Calculated properties

Q: What does r2SCAN meta-GGA give for neutral V_Co in CoSi₂ in Fm-3m (referenced to elemental Co) (remark: not checked against measurements)?
A: The E_f is 2.10 eV.

Task: estimate the r2SCAN meta-GGA result for neutral V_N in Ta₄N₅ in I4/m (lowest-energy V_N site, Δμ_N = 0 relative to the elemental phase) (remark: not checked against measurements).
Answer: E_f 2.77 eV